DFT results

formula  theory  remark  static dielectric constant
amorphous silicon boron zinc oxide (B/(Si+B+Zn) = 0.39, Zn/(Si+B+Zn) = 0.21)  r²SCAN  a learned potential made the glass  5.34
amorphous tantalum aluminum oxide (Al/(Ta+Al) = 0.38)  r²SCAN  a learned potential made the glass  15.4
a-S-Sb (37 at.% Sb, balance S)  r²SCAN  a learned potential made the glass  18.0
amorphous zinc zirconium gallium oxide (Zr/(Zn+Zr+Ga) = 0.25, Ga/(Zn+Zr+Ga) = 0.11)  r²SCAN  a learned potential made the glass  16.6